{"formula": "amorphous-phase Nb2O5", "case": "reaction Nb-O + H2S → Nb-SH + H-O of one molecule with one Nb-O bond, one bond chosen as representative, 2.01 Å long, coordination 5 O at the attacked Nb and 2 Nb at the leaving O, angle at that O 141°", "xc": "transition-state theory on r²SCAN+rVV10", "remark": "not checked against measurements; a learned potential made the glass; other bonds change too; includes the molecule's move from another atom, where it may react more easily; the attacked bond doesn't fully break; no tunnelling or back reaction", "log10 of the pre-exponential factor in s⁻¹ at 25 °C, including the zero-point contribution": 14.1, "log10 of the pre-exponential factor in s⁻¹ at 400 °C, including the zero-point contribution": 13.4, "log10 of the pre-exponential factor in s⁻¹ at 900 °C, including the zero-point contribution": 13.2}
{"formula": "amorphous-phase CaMgSi2O6", "case": "reaction Si-O + NH3 → Si-NH2 + H-O of one molecule with one Si-O bond, one site selected for a low-lying product, d(Si–O) = 1.65 Å, attacked Si with 4 O neighbors, leaving O with 1 Si and 2 Mg, ∠ at O = 113° and 125° from this bond", "xc": "transition-state theory on r²SCAN+rVV10", "remark": "not checked against measurements; a learned potential made the glass; other bonds change too; includes the molecule's move from another atom, where it may react more easily; no tunnelling or back reaction", "log10 of the pre-exponential factor in s⁻¹ at 25 °C, including the zero-point contribution": 13.0, "log10 of the pre-exponential factor in s⁻¹ at 400 °C, including the zero-point contribution": 12.5, "log10 of the pre-exponential factor in s⁻¹ at 900 °C, including the zero-point contribution": 12.3}